Computed values

Ga2O3 in the amorphous state, Ga atom (neighbours O at 1.89, 1.90, 1.91, 1.95 and 1.99 Å; nearest metal Ga at 2.85 Å; 4.05 Å from the defect) at an O vacancy (charge +1; the missing O was bonded to 3 Ga; nearest metals Ga at 1.7 Å, Ga at 1.7 Å, Ga at 2.5 Å, Ga at 3.1 Å and Ga at 3.1 Å)
functional: HSE06 on r2SCAN geometries
remark: not checked against measurements; a learned potential made the glass; this method's Ga and In couplings were 30 to 70% too small in two measured radicals; the isotropic part lacks core polarization; this form is never the stable one in HSE06
isotropic ⁶⁹Ga hyperfine coupling: 45.5 MHz
principal ⁶⁹Ga hyperfine value (smallest in size): 43.6 MHz
principal ⁶⁹Ga hyperfine value (middle in size): 43.9 MHz
principal ⁶⁹Ga hyperfine value (largest in size): 49.0 MHz

reduced-density amorphous InGaZnO4 (ρ = 5.53 g cm⁻³), Ga atom (neighbours O at 1.83, 1.87 and 1.95 Å; nearest metal Ga at 2.76 Å; 1.83 Å from the defect) with the most spin in its sphere at an O vacancy (charge +1; the missing O was bonded to 3 In and 1 Ga; nearest metals Ga at 1.8 Å, In at 2.3 Å, In at 2.5 Å, In at 2.7 Å and Ga at 3.3 Å)
functional: HSE06 on r2SCAN geometries
remark: not checked against measurements; a learned potential made the glass; this method's Ga and In couplings were 30 to 70% too small in two measured radicals; the isotropic part lacks core polarization; this form is never the stable one in HSE06
isotropic ⁶⁹Ga hyperfine coupling: 2908 MHz
principal ⁶⁹Ga hyperfine value (smallest in size): 2828 MHz
principal ⁶⁹Ga hyperfine value (middle in size): 2831 MHz
principal ⁶⁹Ga hyperfine value (largest in size): 3065 MHz